Simulation summary

Zr$_{4}$Al$_{3}$ [P6/mmm], off-center substitutional Cl at the Zr site, Zr(2d) site
functional: RPBE + defect scattering theory
remark: not checked against measurements
isotropic average of the dilute-limit defect resistivity per at.%: 51.2 μΩ cm per at.%